When the (001) face of CeCo2Si2 (I4/mmm, #139) (top layer Si, then 2 Co) is calculated with r²SCAN, the workfunction is 4.81 eV.
We ran r²SCAN on the (110) face of Y4Si3 (I-43d, #220) (top layer a half-occupied layer of Si, then YSi) and found that its workfunction is 3.70 eV.
When the (11-21) face of ZrOsGe (P-62m, #189) (top layer OsGe, then Zr) is calculated with r²SCAN, the workfunction is 4.55 eV.
When the (001) face of MgTiZn2 (P4/mmm, #123) (top layer a half-occupied layer of MgTi, then 2 Zn) is calculated with r²SCAN, the workfunction is 3.52 eV.
We ran r²SCAN on the (101) face of Sr2Cu6P5 (I4/mmm, #139) (top layer Cu, then P, P, Cu and Sr) and found that its workfunction is 3.96 eV.
We ran r2SCAN+rVV10 on the (111) face of C12H24MgO2 (P-1, #2) (top layer H (out of H6C3), then H, H2C (out of H8C5), H6C4 (out of H8C5), H, H5C3 (out of H6C3) and HO) and found that its workfunction is 1.45 eV.
We ran r²SCAN on the (110) face of Ir2NiSi (I4/mcm, #140) (top layer 2 Ni, then Ir) and found that its workfunction is 4.62 eV.
When the (001) face of Co4Al3Si (P4/mmm, #123) (top layer Co, then Si) is calculated with r²SCAN, the workfunction is 4.38 eV.